Relaxed structures from a DFT study of N on O's site near the interface of SiO2 on the polar faces of Al0.25Ga0.75N

They can include metastable forms and reference structures, such as a clean host or a free molecule. Learned potentials proposed many of the starting structures, and made any amorphous part.

A periodic cell (Al20Ga59H6N76O72Si33, net moment 1 μB), relaxed in r2SCAN:
266
Lattice="11.4786 0 0 -0.4415 11.4701 0 0.8757 -0.6175 24.9292" pbc="T T T"
N 2.295 8.832 0.446
N 8.492 7.169 0.492
N 4.621 11.055 0.586
N 9.4 4.148 0.685
N 6.238 4.886 0.747
N 3.291 5.71 0.723
N 0.156 6.439 0.706
N 5.419 7.925 0.687
N 1.03 3.387 0.849
N 10.752 9.558 0.845
N 7.783 10.317 0.841
N 1.876 0.408 0.864
N 10.371 1.125 0.929
N 7.222 1.896 0.867
N 4.13 2.69 0.953
Ga 10.29 7.706 1.235
Ga 4.091 9.292 1.216
Ga 3.741 0.841 1.308
Ga 11.151 4.692 1.341
Ga 8.028 5.399 1.256
Ga 1.917 7.026 1.269
Ga 7.217 8.508 1.308
Al 1.049 10.059 1.283
Ga 6.79 0.077 1.35
Ga 9.01 2.384 1.407
Ga 2.782 3.968 1.429
Al 5.017 6.167 1.378
Al 9.483 10.848 1.438
Al 0.591 1.649 1.459
Ga 5.907 3.162 1.501
N 8.033 5.446 3.244
N 10.273 7.718 3.214
N 4.104 9.222 3.221
N 1.099 9.981 3.2
N 6.773 0.084 3.301
N 3.724 0.851 3.284
N 0.625 1.641 3.322
N 11.168 4.687 3.287
N 5.005 6.215 3.279
N 1.97 7.01 3.257
N 7.158 8.481 3.257
N 9.443 10.792 3.311
N 8.973 2.401 3.351
N 5.907 3.202 3.413
N 2.805 3.994 3.362
Ga 1.947 0.325 3.879
Ga 10.323 1.12 3.932
Ga 4.119 2.65 3.945
Ga 1.028 3.432 3.95
Ga 9.39 4.206 3.927
Al 6.317 4.973 3.922
Al 3.26 5.746 3.909
Ga 0.162 6.479 3.876
Ga 8.513 7.219 3.894
Al 5.422 7.985 3.866
Al 2.38 8.758 3.883
Ga 10.781 9.499 3.865
Ga 7.66 10.27 3.917
Ga 4.571 11.018 3.917
Ga 7.208 1.87 3.968
N 1.935 0.339 5.826
N 6.324 4.973 5.818
N 3.231 5.755 5.813
N 8.522 7.245 5.848
N 5.413 8.026 5.779
N 2.402 8.738 5.811
N 10.774 9.512 5.814
N 10.317 1.111 5.867
N 7.19 1.837 5.905
N 4.112 2.648 5.886
N 0.992 3.443 5.881
N 9.441 4.213 5.874
N 0.184 6.45 5.852
N 7.622 10.307 5.874
N 4.596 11.007 5.884
Al 1.926 6.982 6.423
Al 6.763 0.084 6.482
Ga 3.697 0.839 6.481
Ga 0.614 1.621 6.477
Ga 8.98 2.396 6.459
Ga 5.895 3.186 6.488
Ga 2.779 3.958 6.458
Al 11.182 4.696 6.457
Ga 8.079 5.462 6.518
Ga 5.009 6.246 6.505
Ga 10.303 7.743 6.46
Ga 7.174 8.505 6.497
Al 4.139 9.254 6.452
Ga 1.055 10.031 6.459
Ga 9.43 10.78 6.452
N 11.183 4.668 8.342
N 1.929 6.961 8.325
N 6.758 0.101 8.377
N 3.669 0.885 8.438
N 0.646 1.576 8.422
N 8.976 2.383 8.379
N 5.862 3.227 8.442
N 2.81 3.918 8.395
N 10.277 7.772 8.408
N 4.176 9.23 8.367
N 1.066 10.094 8.428
N 9.439 10.768 8.391
N 8.036 5.442 8.472
N 5.06 6.245 8.502
N 7.133 8.479 8.463
Al 4.115 2.675 8.946
Ga 0.118 6.465 8.943
Ga 2.38 8.758 8.922
Ga 10.306 1.103 8.987
Ga 7.203 1.904 9.016
Ga 1.032 3.389 9.04
Ga 9.416 4.164 9.022
Ga 3.273 5.684 9.036
Ga 7.658 10.28 9.005
Ga 4.558 11.041 9.028
Al 1.953 0.37 9.055
Al 6.321 4.948 9.136
Ga 8.515 7.24 9.105
Ga 10.776 9.537 9.081
Al 5.422 8.008 9.153
N 4.085 2.727 10.784
N 10.292 1.124 10.897
N 9.436 4.108 10.936
N 0.153 6.494 10.867
N 2.361 8.686 10.86
N 7.694 10.288 10.922
N 1.984 0.391 11.01
N 7.243 1.908 10.958
N 0.994 3.307 10.986
N 3.203 5.721 11.026
N 8.537 7.244 11.046
N 4.528 11.021 11.016
N 6.32 4.929 11.1
N 5.344 8.078 11.146
N 10.825 9.578 11.085
Al 1.875 6.953 11.196
Ga 6.79 0.11 11.519
Ga 3.801 1 11.509
Ga 11.206 4.676 11.514
Ga 9.431 10.833 11.55
Al 0.542 1.544 11.582
Al 8.998 2.38 11.566
Ga 5.822 3.077 11.583
Ga 1.177 10.05 11.576
Ga 2.749 3.889 11.661
Ga 8.164 5.412 11.666
Ga 7.219 8.538 11.687
Al 3.945 9.335 11.664
Ga 4.979 6.214 11.801
Ga 10.328 7.739 11.75
O 5.082 1.972 13.036
O 2.69 9.744 13.115
O 11.716 0.975 13.208
H 2.801 3.777 13.18
O 6.931 -0.106 13.287
O 11.426 5.142 13.253
H 10.53 7.842 13.267
N 9.111 2.084 13.375
O 8.728 5.284 13.377
O 7.543 8.892 13.459
O 5.01 6.044 13.628
O 9.097 11.017 13.732
Si 10.309 1.059 14.026
Si 7.504 10.388 14.041
Si 10.119 5.208 14.18
Si 5.218 2.269 14.646
O 3.292 7.695 14.629
Si 3.021 9.278 14.688
O 6.37 3.432 14.775
O 4.407 10.048 14.922
Si 4.165 6.36 14.965
O 10.164 3.88 15.109
O 3.739 2.699 15.152
O 3.029 5.226 15.247
O 10.166 6.469 15.226
O 5.641 1.019 15.568
O 10.711 1.396 15.561
O 6.937 10.463 15.565
O 1.172 3.258 15.691
Si 2.713 3.747 15.827
O 1.902 9.545 15.825
O 7.786 5.57 15.896
Si 5.394 10.918 15.862
Si 11.096 2.928 16.009
Si 7.131 4.065 16.067
O 5.071 6.588 16.333
Si 8.986 6.636 16.302
O 8.68 8.239 16.504
O 8.142 2.994 16.735
O 10.937 9.658 16.652
O 5.943 4.273 17.157
Si 0.984 9.393 17.169
Si 9.49 9.376 17.349
O 2.998 3.781 17.397
O 4.91 10.57 17.356
O 10.627 3.115 17.559
O 8.614 10.718 17.626
Si 5.602 5.771 17.668
O 9.484 6.164 17.77
O 1.082 7.932 17.915
Si 9.077 2.967 18.07
O 1.458 10.534 18.243
O 6.931 6.287 18.496
O 4.396 5.648 18.727
Si 3.143 4.614 18.752
Si 5.389 -0.449 18.909
O 8.93 1.575 18.856
Si 8.433 5.77 18.939
O 9.889 8.895 18.85
Si 8.491 0.033 18.953
O 1.836 5.541 18.974
O 4.494 0.895 19.111
O 8.568 4.153 19.07
O 6.915 -0.044 19.17
Si 1.39 7.066 19.28
Si 1.7 -0.371 19.765
O 3.405 3.44 19.819
O 4.468 9.733 19.794
O 2.105 1.183 19.963
O 2.613 7.821 20.018
Si 3.591 1.858 20.077
Si 9.967 9.83 20.185
O 11.204 10.859 20.18
O 8.91 6.482 20.304
O 11.585 6.882 20.275
O 8.67 10.774 20.264
Si 3.285 9.113 20.722
O 2.166 10.278 20.82
Si 10.196 7.116 21.064
O 10.054 8.71 21.327
O 4.347 1.888 21.501
O 5.792 -0.266 22.082
O 3.653 8.66 22.245
Si 5.254 1.151 22.593
O 10.116 6.452 22.574
O 5.349 4.17 23.239
O 1.559 7.307 23.237
O 6.157 8.628 23.157
O 11.485 4.266 23.284
O 2.754 4.696 23.344
O 6.454 1.925 23.369
O 10.2 1.907 23.38
O 8.783 4.096 23.38
O 7.404 6.246 23.398
O 1.551 0.874 23.493
O 4.685 6.598 23.538
Si 2.701 8.376 23.549
Ga 6.021 10.366 23.524
O 8.208 -0.57 23.563
O 8.74 8.322 23.568
O 10.343 10.342 23.614
O 4.134 0.646 23.734
Ga 7.022 3.707 23.728
Ga 1.19 5.567 23.68
Si 8.961 6.736 23.681
O 2.004 9.858 23.669
Si 10.211 3.452 23.796
Si 4.205 5.066 23.849
Si 6.154 7.228 23.838
Ga 11.285 0.585 23.878
Si 2.719 -0.061 24.032
Si 8.87 9.85 23.997
H 8.06 1.251 24.771
H 1.935 2.759 24.753
H 11.572 9.033 24.752
H 5.096 2.117 24.868

A periodic cell (Al20Ga59H6N76O72Si33, charge +3), relaxed in r2SCAN:
266
Lattice="11.4786 0 0 -0.4415 11.4701 0 0.8757 -0.6175 24.9292" pbc="T T T"
N 8.491 7.169 0.502
N 2.297 8.828 0.451
N 4.622 11.055 0.596
N 9.4 4.147 0.695
N 3.296 5.705 0.727
N 0.157 6.436 0.709
N 5.418 7.926 0.69
N 6.24 4.891 0.754
N 1.878 0.404 0.875
N 10.369 1.121 0.943
N 7.22 1.897 0.879
N 1.03 3.383 0.86
N 10.748 9.553 0.86
N 7.779 10.32 0.856
N 4.127 2.684 0.954
Ga 10.289 7.702 1.237
Ga 4.09 9.29 1.218
Ga 3.739 0.836 1.315
Ga 11.152 4.69 1.341
Ga 8.034 5.401 1.263
Ga 1.916 7.022 1.269
Ga 7.216 8.509 1.311
Al 1.047 10.054 1.285
Ga 6.79 0.076 1.362
Ga 9.012 2.384 1.413
Ga 2.78 3.963 1.433
Al 5.017 6.171 1.385
Al 9.48 10.843 1.447
Al 0.591 1.646 1.464
Ga 5.904 3.164 1.501
N 10.274 7.712 3.226
N 4.104 9.219 3.228
N 1.098 9.975 3.212
N 6.772 0.081 3.32
N 3.723 0.847 3.294
N 0.621 1.634 3.336
N 11.168 4.681 3.296
N 8.033 5.44 3.253
N 5.005 6.211 3.287
N 1.971 7.003 3.263
N 7.157 8.478 3.269
N 9.441 10.787 3.329
N 8.972 2.396 3.367
N 5.904 3.199 3.42
N 2.805 3.986 3.371
Ga 1.948 0.319 3.874
Ga 10.321 1.114 3.937
Ga 4.117 2.644 3.947
Ga 1.028 3.428 3.948
Ga 9.39 4.205 3.925
Al 6.317 4.97 3.924
Al 3.26 5.739 3.909
Ga 0.165 6.472 3.873
Ga 8.511 7.213 3.89
Al 5.421 7.981 3.865
Al 2.382 8.749 3.88
Ga 10.78 9.492 3.865
Ga 7.659 10.264 3.92
Ga 4.567 11.01 3.917
Ga 7.204 1.868 3.968
N 1.939 0.335 5.835
N 6.324 4.967 5.829
N 3.231 5.744 5.82
N 5.411 8.019 5.788
N 2.405 8.727 5.817
N 10.773 9.505 5.831
N 10.315 1.104 5.892
N 7.186 1.835 5.92
N 4.109 2.639 5.899
N 0.992 3.435 5.893
N 9.44 4.208 5.886
N 0.185 6.437 5.859
N 8.518 7.234 5.854
N 7.622 10.302 5.9
N 4.592 11 5.897
Ga 8.974 2.4 6.444
Al 1.926 6.971 6.417
Ga 10.3 7.723 6.438
Al 4.139 9.246 6.448
Ga 1.066 10.02 6.439
Ga 9.431 10.77 6.449
Al 6.754 0.082 6.471
Ga 3.699 0.832 6.482
Ga 0.622 1.616 6.46
Ga 5.886 3.186 6.481
Ga 2.779 3.951 6.458
Al 11.181 4.686 6.459
Ga 8.078 5.455 6.52
Ga 5.005 6.239 6.497
Ga 7.17 8.489 6.483
N 1.928 6.945 8.328
N 6.745 0.105 8.39
N 0.654 1.567 8.432
N 8.965 2.386 8.389
N 2.807 3.904 8.408
N 11.178 4.646 8.361
N 10.271 7.744 8.395
N 4.181 9.225 8.382
N 1.084 10.083 8.417
N 9.441 10.762 8.44
N 3.672 0.87 8.465
N 5.852 3.224 8.453
N 8.038 5.434 8.495
N 5.056 6.237 8.505
N 7.129 8.467 8.471
Ga 10.316 1.131 8.916
Ga 0.121 6.449 8.93
Ga 2.385 8.738 8.912
Ga 7.624 10.266 8.947
Ga 7.184 1.916 8.98
Al 4.109 2.666 8.956
Ga 1.038 3.382 9.048
Ga 9.414 4.162 9.037
Ga 3.273 5.672 9.032
Ga 10.82 9.485 9.008
Ga 4.551 11.025 9.022
Al 1.956 0.35 9.055
Al 6.313 4.947 9.132
Ga 8.515 7.234 9.101
Al 5.415 7.99 9.148
N 4.079 2.706 10.806
N 10.306 1.142 10.887
N 0.143 6.479 10.859
N 2.37 8.664 10.852
N 7.667 10.305 10.922
N 1.982 0.37 11.024
N 7.227 1.911 10.961
N 0.99 3.282 11.009
N 9.424 4.064 10.989
N 3.202 5.705 11.029
N 10.861 9.531 11.03
N 6.313 4.921 11.1
N 8.524 7.258 11.062
N 4.564 11.008 11.104
Al 1.871 6.934 11.188
N 5.345 8.069 11.154
Ga 9.48 10.784 11.179
Ga 6.799 0.133 11.446
Ga 3.792 0.984 11.527
Al 8.968 2.328 11.497
Ga 11.214 4.667 11.516
Al 0.567 1.522 11.6
Ga 5.796 3.094 11.586
Ga 1.198 10.02 11.587
Ga 2.744 3.889 11.673
Ga 8.14 5.411 11.666
Ga 10.333 7.712 11.748
Ga 7.193 8.536 11.669
Al 3.936 9.296 11.676
Ga 4.968 6.2 11.812
O 5.161 1.914 13.051
O 2.602 9.776 13.085
O 11.647 0.876 13.21
H 2.804 3.77 13.188
O 11.422 5.188 13.236
O 7.932 0.43 13.343
N 8.958 1.309 13.259
H 10.489 7.879 13.269
O 8.708 5.32 13.371
O 7.349 9.147 13.417
O 5.043 6.026 13.632
Si 10.442 0.708 14.243
Si 10.108 5.195 14.155
Si 7.766 10.352 14.333
O 3.4 7.785 14.518
O 9.355 10.681 14.469
Si 5.198 2.353 14.644
O 6.397 3.472 14.713
Si 2.998 9.332 14.651
O 4.337 10.226 14.799
O 10.111 3.746 14.906
Si 4.189 6.418 14.948
O 3.726 2.819 15.098
O 3.004 5.336 15.234
O 10.202 6.382 15.266
O 5.607 1.117 15.591
O 10.768 1.409 15.63
O 1.146 3.359 15.606
O 6.798 10.596 15.562
Si 2.686 3.853 15.802
O 1.936 9.53 15.836
O 7.778 5.626 15.867
Si 5.245 11.01 15.88
Si 11.089 2.996 15.954
Si 7.109 4.132 16.033
O 5.07 6.667 16.32
Si 8.995 6.656 16.297
O 8.727 8.284 16.391
O 8.117 3.045 16.673
O 10.997 9.669 16.654
O 5.896 4.331 17.087
Si 1.028 9.384 17.197
Si 9.533 9.394 17.307
O 4.735 10.581 17.328
O 2.935 3.838 17.371
O 10.586 3.253 17.472
O 8.646 10.741 17.519
Si 5.573 5.82 17.653
O 9.447 6.236 17.783
O 1.102 7.924 17.926
Si 9.05 3.023 18.014
O 1.504 10.528 18.256
O 6.9 6.317 18.484
O 8.933 1.6 18.741
Si 3.116 4.639 18.749
O 4.36 5.681 18.694
Si 8.493 0.055 18.844
O 9.855 8.901 18.814
Si 5.355 -0.438 18.89
Si 8.398 5.805 18.944
O 6.908 -0.057 18.988
O 8.526 4.183 19.024
O 1.813 5.55 19.03
O 4.502 0.921 19.125
Si 1.383 7.082 19.314
Si 1.697 -0.366 19.77
O 3.415 3.45 19.786
O 4.477 9.762 19.815
O 2.082 1.198 19.934
O 2.606 7.847 20.045
Si 3.563 1.872 20.065
Si 9.931 9.844 20.149
O 8.652 10.818 20.17
O 11.199 10.834 20.155
O 8.884 6.48 20.319
O 11.56 6.939 20.286
Si 3.282 9.139 20.739
O 2.176 10.318 20.842
Si 10.165 7.144 21.069
O 9.966 8.738 21.307
O 4.28 1.883 21.513
O 5.87 -0.209 22.075
O 3.658 8.702 22.269
Si 5.213 1.166 22.582
O 10.117 6.48 22.581
O 5.358 4.17 23.227
O 1.581 7.289 23.228
O 6.136 8.633 23.16
O 11.49 4.259 23.289
O 10.188 1.899 23.403
O 6.397 1.978 23.356
O 8.801 4.108 23.374
O 2.756 4.669 23.355
O 7.402 6.233 23.408
O 1.553 0.878 23.512
O 4.698 6.577 23.525
Ga 6.017 10.367 23.545
O 8.202 -0.562 23.576
O 8.706 8.322 23.588
Si 2.696 8.378 23.557
O 10.339 10.335 23.632
O 4.144 0.581 23.719
Ga 7.047 3.781 23.736
Ga 1.195 5.558 23.675
Si 8.962 6.739 23.689
O 1.964 9.842 23.693
Si 10.218 3.448 23.803
Si 6.155 7.229 23.84
Ga 11.284 0.58 23.88
Si 4.198 5.059 23.86
Si 2.706 -0.078 24.041
Si 8.862 9.851 24.009
H 8.079 1.247 24.783
H 1.933 2.754 24.763
H 11.567 9.032 24.768
H 5.093 2.113 24.87

A periodic cell (Al20Ga59H6N76O72Si33, charge +1, net moment 2 μB), relaxed in r2SCAN:
266
Lattice="11.4786 0 0 -0.4415 11.4701 0 0.8757 -0.6175 24.9292" pbc="T T T"
N 8.492 7.168 0.496
N 2.296 8.831 0.454
N 4.623 11.055 0.588
N 9.401 4.147 0.692
N 3.293 5.709 0.727
N 0.158 6.438 0.713
N 5.42 7.926 0.69
N 6.238 4.886 0.754
N 7.784 10.319 0.849
N 1.877 0.407 0.874
N 10.372 1.124 0.938
N 7.224 1.896 0.876
N 1.032 3.386 0.857
N 10.751 9.556 0.854
N 4.131 2.689 0.958
Ga 10.29 7.705 1.235
Ga 4.092 9.293 1.215
Ga 3.743 0.84 1.306
Ga 11.152 4.691 1.342
Ga 8.029 5.398 1.255
Ga 1.919 7.024 1.27
Ga 7.217 8.509 1.307
Al 1.05 10.058 1.286
Ga 6.79 0.076 1.352
Ga 9.012 2.384 1.411
Ga 2.784 3.967 1.43
Al 5.018 6.167 1.379
Al 9.483 10.848 1.443
Al 0.592 1.648 1.464
Ga 5.908 3.162 1.504
N 8.035 5.442 3.249
N 10.275 7.716 3.22
N 4.106 9.221 3.225
N 1.101 9.978 3.21
N 6.775 0.082 3.31
N 3.726 0.849 3.288
N 0.625 1.638 3.332
N 11.17 4.683 3.293
N 5.006 6.213 3.284
N 1.973 7.007 3.263
N 7.159 8.48 3.262
N 9.445 10.79 3.321
N 8.975 2.399 3.361
N 5.908 3.2 3.421
N 2.807 3.99 3.368
Ga 1.952 0.323 3.877
Ga 10.324 1.118 3.936
Ga 4.12 2.646 3.946
Ga 1.031 3.43 3.949
Ga 9.392 4.205 3.927
Al 6.319 4.971 3.92
Al 3.263 5.742 3.908
Ga 0.165 6.476 3.872
Ga 8.514 7.216 3.888
Al 5.423 7.984 3.863
Al 2.384 8.755 3.882
Ga 10.782 9.496 3.865
Ga 7.662 10.268 3.917
Ga 4.572 11.015 3.914
Ga 7.209 1.868 3.968
N 1.942 0.337 5.831
N 6.325 4.969 5.822
N 3.234 5.749 5.817
N 8.523 7.24 5.848
N 5.414 8.023 5.783
N 2.408 8.733 5.817
N 10.775 9.509 5.825
N 10.32 1.107 5.882
N 7.192 1.835 5.913
N 4.113 2.641 5.894
N 0.996 3.437 5.887
N 9.443 4.21 5.884
N 0.188 6.444 5.855
N 7.626 10.305 5.888
N 4.598 11.003 5.889
Al 1.929 6.976 6.418
Ga 10.304 7.732 6.447
Ga 1.064 10.027 6.447
Al 6.761 0.083 6.477
Ga 3.703 0.833 6.484
Ga 0.622 1.617 6.47
Ga 8.979 2.395 6.455
Ga 5.894 3.184 6.484
Ga 2.783 3.953 6.456
Al 11.187 4.691 6.453
Ga 8.079 5.46 6.513
Ga 5.01 6.243 6.498
Ga 7.176 8.497 6.488
Al 4.145 9.252 6.452
Ga 9.433 10.776 6.453
N 11.19 4.658 8.347
N 1.934 6.953 8.326
N 6.755 0.104 8.382
N 0.654 1.568 8.43
N 8.974 2.383 8.391
N 5.862 3.223 8.448
N 2.811 3.909 8.4
N 10.277 7.756 8.402
N 4.187 9.231 8.377
N 1.079 10.089 8.421
N 9.442 10.767 8.419
N 3.677 0.874 8.455
N 8.036 5.443 8.477
N 5.061 6.24 8.502
N 7.134 8.471 8.462
Al 4.116 2.668 8.948
Ga 0.125 6.458 8.934
Ga 2.39 8.75 8.91
Ga 10.319 1.118 8.954
Ga 7.193 1.903 9.009
Ga 1.04 3.381 9.043
Ga 9.419 4.173 9.005
Ga 3.278 5.676 9.031
Ga 10.804 9.509 9.039
Ga 7.636 10.271 8.977
Ga 4.568 11.036 9.047
Al 1.962 0.359 9.059
Al 6.319 4.947 9.13
Ga 8.515 7.239 9.106
Al 5.424 7.998 9.15
N 4.082 2.715 10.79
N 2.371 8.675 10.846
N 10.301 1.133 10.914
N 9.438 4.107 10.932
N 0.156 6.486 10.863
N 7.674 10.284 10.91
N 1.99 0.378 11.02
N 7.24 1.912 10.97
N 0.993 3.286 11
N 3.207 5.71 11.026
N 6.318 4.925 11.098
N 8.534 7.247 11.059
N 5.348 8.07 11.149
N 10.849 9.552 11.055
N 4.559 11.015 11.073
Al 1.882 6.945 11.179
Ga 9.444 10.793 11.32
Ga 3.81 0.992 11.53
Al 8.982 2.387 11.472
Ga 11.216 4.672 11.501
Ga 6.814 0.116 11.582
Al 0.567 1.523 11.601
Ga 5.808 3.084 11.579
Ga 1.196 10.031 11.591
Ga 2.751 3.886 11.665
Ga 8.153 5.414 11.658
Ga 10.334 7.724 11.749
Ga 7.211 8.539 11.703
Al 3.945 9.314 11.655
Ga 4.978 6.209 11.805
O 5.086 1.946 13.04
O 2.602 9.751 13.09
O 11.723 0.887 13.23
H 2.797 3.775 13.184
O 11.412 5.125 13.242
O 7.286 0.139 13.324
N 9.351 1.956 13.315
H 10.523 7.841 13.268
O 8.705 5.218 13.368
O 7.463 8.974 13.463
O 5.028 6.035 13.632
Si 10.445 0.835 14.21
Si 10.102 5.161 14.162
Si 7.555 10.419 14.155
O 9.182 10.895 14.181
Si 5.207 2.291 14.645
O 3.349 7.748 14.57
O 6.395 3.426 14.736
Si 2.986 9.31 14.658
O 4.332 10.173 14.82
O 10.135 3.767 15.015
Si 4.182 6.399 14.957
O 3.738 2.763 15.132
O 3.024 5.289 15.249
O 10.174 6.387 15.236
O 5.621 1.058 15.589
O 6.815 10.44 15.6
O 10.818 1.385 15.664
O 1.168 3.339 15.674
Si 2.718 3.809 15.826
O 1.907 9.534 15.829
O 7.771 5.589 15.869
Si 5.294 10.944 15.871
Si 11.116 2.964 16.022
Si 7.111 4.092 16.045
O 5.068 6.636 16.331
Si 8.985 6.628 16.294
O 8.71 8.239 16.447
O 10.961 9.66 16.631
O 8.127 3.022 16.707
O 5.906 4.302 17.109
Si 0.994 9.39 17.181
Si 9.507 9.378 17.309
O 4.74 10.568 17.33
O 2.989 3.806 17.394
O 10.6 3.199 17.541
O 8.636 10.73 17.548
Si 5.582 5.795 17.659
O 9.461 6.166 17.767
O 1.083 7.93 17.919
Si 9.05 2.993 18.052
O 1.459 10.536 18.247
O 6.914 6.297 18.482
O 4.382 5.66 18.72
O 8.916 1.577 18.789
Si 3.132 4.624 18.763
O 9.874 8.899 18.816
Si 5.343 -0.451 18.885
Si 8.476 0.03 18.87
Si 8.41 5.779 18.94
O 6.894 -0.074 19.02
O 1.822 5.544 18.992
O 4.492 0.911 19.129
O 8.527 4.158 19.061
Si 1.382 7.071 19.294
Si 1.684 -0.369 19.772
O 3.397 3.443 19.818
O 4.454 9.743 19.797
O 2.093 1.184 19.967
O 2.607 7.823 20.028
Si 3.578 1.863 20.094
Si 9.936 9.837 20.153
O 8.636 10.78 20.193
O 11.181 10.859 20.161
O 8.893 6.484 20.301
O 11.566 6.905 20.275
Si 3.273 9.12 20.731
O 2.145 10.277 20.827
Si 10.175 7.13 21.063
O 10.004 8.725 21.304
O 4.325 1.894 21.521
O 5.802 -0.252 22.072
O 3.65 8.672 22.252
Si 5.249 1.154 22.598
O 10.107 6.463 22.569
O 5.353 4.18 23.236
O 1.562 7.304 23.24
O 6.153 8.632 23.159
O 11.481 4.273 23.289
O 2.755 4.692 23.349
O 6.445 1.93 23.38
O 10.201 1.907 23.388
O 8.783 4.1 23.388
O 7.4 6.247 23.4
O 1.554 0.875 23.503
O 4.679 6.604 23.544
Ga 6.024 10.372 23.517
O 8.21 -0.566 23.568
O 8.736 8.323 23.578
Si 2.701 8.375 23.556
O 10.346 10.34 23.622
O 4.14 0.628 23.741
Ga 7.021 3.711 23.731
Ga 1.193 5.566 23.683
Si 8.957 6.736 23.683
O 1.996 9.853 23.683
Si 10.211 3.453 23.801
Si 6.15 7.231 23.839
Ga 11.287 0.585 23.883
Si 4.205 5.068 23.851
Si 2.719 -0.065 24.04
Si 8.871 9.852 24.003
H 8.063 1.252 24.779
H 1.936 2.755 24.76
H 11.572 9.035 24.762
H 5.103 2.117 24.873
